DFT results

According to PBEsol, a neutral Pb vacancy (next to 6 S) in rhombohedral Pb₄S₂SeTe [R3m] (32-atom simulation cell, with respect to the elemental phases) (remark: doubtful: it includes the strain energy of another functional's geometry) has a formation energy of 2.39 eV.